DFT results

| Compound | Space group | Case | Functional | Remark | Binding energy Eb between the vacancy and the B interstitial (zero-point vibrations omitted, positive if binding is favourable) [eV] | Energy released when the vacancy captures an interstitial B atom (positive if exothermic, with r²SCAN zero-point correction) [eV] |
|---|---|---|---|---|---|---|
| CoSi2 | Fm-3m, no. 225 | B trapped at a vacancy of Si, B next to 4 Co and 3 Si | PBEsol on rescaled r2SCAN geometries | not checked against measurements; the lowest interstitial has a host atom off its site, which may take a high barrier to reach; in the undisturbed crystal it would dissolve less, bind to vacancies much more strongly and perhaps move faster | 1.35 | 1.35 |